{"compound": "zinc-blende CdSe", "space_group": "F-43m", "system": "interstitial Sb", "method": "the study of a defect (r²SCAN, against HSE06's band edges)", "defect formation energy at mid-gap under the most favorable growth conditions [eV]": 2.74, "interstitial E_f at EF = Eg/2 (elemental chemical potential) [eV]": 2.74}